At the TPSS level, Mg2Sc2Pt3 (R-3m) (remark: doubtful: it includes the strain energy of another functional's geometry) shows a formation energy of -0.94 eV/atom.
At the AM05 level, CdCo2AsP (I4mm) (remark: doubtful: it includes the strain energy of another functional's geometry) shows a formation energy of -0.24 eV/atom.
According to rev-vdW-DF2, W2SeTe3 (Pm) has a formation energy of -0.16 eV/atom.
According to DFT (PBEsol), Zn2Pb3S3Se2 (R-3m) has a formation energy of -0.47 eV/atom.
According to DFT (r2SCAN), V3Mn4Si (R-3m) (remark: doubtful) has a formation energy of -0.30 eV/atom.
At the OFR2 level, Hf6NO (P3) (remark: doubtful: it includes the strain energy of another functional's geometry) shows a formation energy of -1.27 eV/atom.
According to DFT (PBEsol), Zr3W2 (I4/mmm) has a formation energy of 0.18 eV/atom.
According to vdW-DF-C09, Ti5Ta (Amm2) (remark: doubtful: it includes the strain energy of another functional's geometry) has a formation energy of 0.06 eV/atom.
According to hybrid DFT (HSE06), V2RhPd (P4/mmm) has a formation energy of -0.37 eV/atom.
At the MACE-MPA-0 (machine-learned potential) level, PuPt2 (Fd-3m) shows a formation energy of -0.93 eV/atom. Experimentally, it has a formation enthalpy of -190 kJ/mol (298 K, Knudsen effusion mass spectrometry).
At the hybrid DFT (HSE06) level, LaCo4B (P6/mmm) (ferromagnetic order) (remark: doubtful: it includes the strain energy of another functional's geometry) shows a formation energy of -0.03 eV/atom.
According to PET-OMat-S (machine-learned potential), Hg2ZnTe3 (P-3m1) has a formation energy of -0.06 eV/atom.
At the DFT (LDA) level, Zr4Cu3Ni5Sn4 (P-43m) (remark: doubtful: it includes the strain energy of another functional's geometry) shows a formation energy of -0.42 eV/atom.
At the PET-OMat-S (machine-learned potential) level, Sc3RhCo2 (I4/mmm) (I4/mmm configuration, 56% heteroatomic pairs) shows a formation energy of -0.56 eV/atom.
At the r2SCAN-L level, CdGa2SiAs4 (I-42m) shows a formation energy of -0.28 eV/atom.
According to DFT (PBEsol), Ni3P (P6322) has a formation energy of -0.18 eV/atom. Experiment gives Ni3P (I-4) a formation enthalpy of -52.4 kcal/mol (298 K).
At the DFT (LDA) level, TiNb4Pt3 (Cmmm) (remark: doubtful: it includes the strain energy of another functional's geometry) shows a formation energy of -0.55 eV/atom.
At the hybrid DFT (HSE06) level, ordered Hf0.75Ti0.25P (P-3m1) (remark: doubtful: it includes the strain energy of another functional's geometry) shows a formation energy of -1.40 eV/atom.
According to PBEsol+D3(BJ), Cd3Mg2STe4 (Cm) (remark: doubtful: it includes the strain energy of another functional's geometry) has a formation energy of -0.53 eV/atom.
At the WC level, TiSn3S7Se (R3m) (remark: doubtful: it includes the strain energy of another functional's geometry) shows a formation energy of -0.70 eV/atom.
At the DFT (PBEsol) level, La2NiSnO6 (P4/mmm) shows a formation energy of -2.35 eV/atom.
According to PET-OMat-S (machine-learned potential), NiCu4Ag2In2 (C2/m) has a formation energy of 0.04 eV/atom.
At the DFT (r2SCAN) level, Pb2MgS3 (Amm2) shows a formation energy of -0.86 eV/atom.
According to WC, ZnHgAs2P2 (C2) (C2 order with 83% unlike pairs) (remark: doubtful: it includes the strain energy of another functional's geometry) has a formation energy of -0.05 eV/atom.